Calculated properties

A surface Ru atom (bonded to 9 Ru, and to Cl and Hf of the adsorbate; 0.1 Å above the adsorbate-free surface's top heavy atom; one of 2 alike) beside the adsorbed product of the step HfCl4 → HfCl3* + Cl* on pristine Ru(0001) (adsorbed at an areal density of 0.99/nm²) was studied in r2SCAN+rVV10 (remark: the product may have lower forms), where its shortest Ru–Ru bond length equals 2.60 Å, its Ru-Ru bond length (max) equals 2.81 Å, its length of the Ru-Cl bond to the adsorbed species equals 2.53 Å and its length of the Ru-Hf bond to the adsorbed species equals 3.01 Å.